Computed values

Calculations on LaSF (lanthanum sulfofluoride) [R-3m] with DFT (PBEsol) (remark: without LO-TO splitting) yield a highest zone-center phonon of 371 cm⁻¹.
With r2SCAN meta-GGA, we obtain for Ni₂Sn₃ [P-3m1] a resistivity times mean free path, ρλ (along c) of 8.646 10⁻¹⁶ Ω m².
Calculations on TeO3 [R-3c] (-3% biaxial strain in the (11-20) plane) with MACE-MPA-0 (machine-learned potential) yield an energy relative to the unstrained cell of 20.94 meV/atom and a mean in-plane stress, positive in tension of -9.607 GPa.
Calculations on MgSeO₄ (magnesium selenate) [I-4] with r2SCAN meta-GGA (remark: without LO-TO splitting) yield a highest zone-center phonon of 915 cm⁻¹.
With r2SCAN+D3(BJ), we obtain for MgZn3Se2Te2 [P3m1] (-1.2% biaxial strain in the (0001) plane) an energy relative to the unstrained cell of 2.470 meV/atom and a mean in-plane stress, positive in tension of -1.283 GPa.
With DFT (PBEsol), we obtain for In2Al5As6Bi [R3m] a density of states within about 0.4 eV of the Fermi level of 0.136 states/eV per atom.
Calculations on In₅GaSb₆ [P3m1] with DFT (PBEsol) yield a bulk modulus of 43 GPa.
With r2SCAN+D3(BJ), we obtain for GeBiTe₂Se [C2] (+0.5% isotropic strain within the (001) plane) a longest distance from Ge to its first shell of neighbours of 2.594 Å and a strain normal to the (001) plane of -0.424 %.
Calculations on Nb₃Pd₂ [I4/mmm] (-1.5% isotropic strain within the (001) plane) with TPSS yield a density of states within about 0.2 eV of the Fermi level of 0.717 states/eV per atom.
Calculations on Cu₂InAlS₄ [I-42m] with PET-OMat-S (machine-learned potential) (remark: without LO-TO splitting) yield a highest zone-center phonon of 434 cm⁻¹.
Calculations on TlBr2I [P63/mmc] with r2SCAN meta-GGA yield an electron effective mass of 0.86 electron masses.
With DFT-LDA, we obtain for MgAg₂GeS₄ [I-42m] a shear modulus (Hill average) of 16.02 GPa, a Young's modulus (Hill average) of 44.66 GPa, an elastic constant C11 of 81.12 GPa, an elastic constant C12 of 64.62 GPa and an elastic constant C13 of 63.18 GPa.